DFT results

r²SCAN run on LaZnAl2Ge (I4mm) finished: cell volume per atom = 19.9 Å^3/atom
PET-MAD-S 1.6+D3(BJ) (machine-learned potential) run on SrAt2 (P-3m1, #164) finished: cell volume per atom = 46.5 Å^3/atom